Calculated properties

Crystal & Space group & Case & Theory & Remark & Result \\
\hline
trigonal ordered Ga0.5Al0.5N & P3m1 & +3% (0001) biaxial strain, out-of-plane dimension fixed & r2SCAN meta-GGA & - & hole eff. mass (directional harmonic avg.) 0.616 m0 \\
NbSSe & - & sheet & DFT (PBEsol) & - & mean nearest-neighbour distance 2.495 Å; z_max − z_min of the atomic positions 3.326 Å; length of lattice vector a 3.361 Å; b-axis lattice constant 5.836 Å; average Nb-site bond length (6 nearest neighbors) 2.525 Å \\
wurtzite GaAs & - & +1% equibiaxial strain in (10-10) & MACE-MPA-0 (machine-learned potential) & - & lowest zone-center optical phonon frequency (negative if imaginary) 60.90 cm⁻¹ \\
CsCl-type MgPd & - & uniaxial [001] strain of +2% & DFT (PBEsol) & without LO-TO splitting & highest optical phonon frequency at Γ 255 cm⁻¹ \\
BaSrTi2O6 & R3m & -1.6% biaxial strain in the (0001) plane & rigid-ion Morse (force field) & doubtful & energy difference ΔE with respect to the unstrained lattice 7.855 meV/atom; average in-plane stress (tensile positive) -6.492 GPa \\
monoclinic Sn8S3Se3Te2 & Pm & - & revTPSS & doubtful: it includes the strain energy of another functional's geometry & formation energy from the elements -0.45 eV atom⁻¹ \\
Ga4Se3S & P3m1 & +2% biaxial strain in the (0001) plane & PBE+D3(BJ) & - & length of lattice vector a 3.812 Å; c 15.53 Å; theoretical density 4.656 g/cc; mean nearest-neighbour distance 2.458 Å; shortest Ga–neighbor distance in the first coordination shell 2.416 Å; distance from gallium to the furthest atom in its first coordination sphere 2.493 Å \\
monoclinic NiFe & Cm & +2% equibiaxial strain in (001) & MEAM (force field) & - & energy difference ΔE with respect to the unstrained lattice 6.658 meV/atom; average in-plane stress (tensile positive) 4.543 GPa \\
PbSnS2 & - & sheet, -0.75% equibiaxial in-plane strain & GLLB-SC & - & hole eff. mass (directional harmonic avg.) 0.392 m0 \\
orthorhombic CsTiSSe & Pmm2 & - & DFT-LDA & - & electronic density of states near the Fermi level (within about 0.2 eV) 0.850 states/eV per atom; mean Fermi velocity ⟨v_F⟩ 1.439 10⁵ m/s; spin polarization near the Fermi level 55.79 %; largest on-site spin moment 0.670 Bohr magnetons \\
monoclinic NaLiAs2Se4 & Cm & - & PET-OMat-S (machine-learned potential) & - & average volume per atom 24.3 Å³/atom \\
Sr2HfRuO6 & P4/mmm & at 2 GPa & DFT (PBE) & - & average volume per atom 13.2 Å³/atom \\